Computed values

formula, space group, method, result
AgMg₂F₅, "Cmcm, no. 63", HSE06, electronic dielectric constant 2.16; n 1.47; n_max − n_min 0.014; electronic zero-frequency reflectivity R(0) 0.036; electronic polarizability α_e 6.57 Å³ per formula unit
LaMgMnSnO₆, "Pc, no. 7", r²SCAN+U and HSE06, electronic dielectric constant 4.35; ε_ion 13.9; n 2.09; n_max − n_min 0.117; electronic zero-frequency reflectivity R(0) 0.124; electronic polarizability α_e 15.1 Å³ per formula unit
MnP₄O₁₂, "P2₁, no. 4", HSE06, electronic dielectric constant 2.78; n 1.67; n_max − n_min 0.136; electronic zero-frequency reflectivity R(0) 0.063; electronic polarizability α_e 21.0 Å³ per formula unit
Zr₂FePdBi₂, "I4̄2d, no. 122", r2SCAN, electronic dielectric constant 20.6; ε_ion 12.6; n 4.54; n_max − n_min 0.008; electronic zero-frequency reflectivity R(0) 0.408; electronic polarizability α_e 26.3 Å³ per formula unit
BiNiTaO6, P42nm, r²SCAN+U and HSE06, electronic dielectric constant 5.26; ε_ion 17.0; n 2.29; n_max − n_min 0.183; electronic zero-frequency reflectivity R(0) 0.154; electronic polarizability α_e 15.1 Å³ per formula unit
TmCuB₅O₁₀, "Ibam, no. 72", HSE06, electronic dielectric constant 2.97; n 1.72; n_max − n_min 0.133; electronic zero-frequency reflectivity R(0) 0.071; electronic polarizability α_e 15.6 Å³ per formula unit
SrZnF6, P-1, HSE06, electronic dielectric constant 3.07; n 1.75; n_max − n_min 0.714; electronic zero-frequency reflectivity R(0) 0.075; electronic polarizability α_e 10.2 Å³ per formula unit
YBi₃O₆, "R3̄, no. 148", r2SCAN, electronic dielectric constant 5.10; ε_ion 30.7; n 2.26; n_max − n_min 0.101; electronic zero-frequency reflectivity R(0) 0.149; electronic polarizability α_e 23.9 Å³ per formula unit
Ba₂SrFe₂O₆, "I4/mmm, no. 139", r²SCAN+U and HSE06, electronic dielectric constant 4.38; ε_ion 13.1; n 2.09; n_max − n_min 0.174; electronic zero-frequency reflectivity R(0) 0.125; electronic polarizability α_e 20.7 Å³ per formula unit
C₆H₄Cl₂N₂NiO, "P2/c, no. 13", HSE06, electronic dielectric constant 3.22; n 1.79; n_max − n_min 0.238; electronic zero-frequency reflectivity R(0) 0.081; electronic polarizability α_e 18.5 Å³ per formula unit
LuBi₂O₄Br, "P4/mmm, no. 123", r2SCAN, electronic dielectric constant 5.38; ε_ion 17.6; n 2.32; n_max − n_min 0.140; electronic zero-frequency reflectivity R(0) 0.158; electronic polarizability α_e 19.4 Å³ per formula unit
SrCa₈As₆, "R3̄, no. 148", HSE06, electronic dielectric constant 6.61; n 2.57; n_max − n_min 0.094; electronic zero-frequency reflectivity R(0) 0.194; electronic polarizability α_e 67.2 Å³ per formula unit